crystal & symmetry & system & method & remark & result \\
\hline
S$_3$SiSn & R3c & - & r2SCAN+rVV10 & doubtful & mean electron effective mass 0.73 m_e \\
Pb$_7$Se$_2$Te$_5$ & P$\bar{1}$ & substitutional Sn on the Pb site (site 1 of 4), 1 of 14 replaced & HSE & - & calculated widest gap near the Fermi level 0.880 eV; calculated gap between filled and empty levels 0.880 eV \\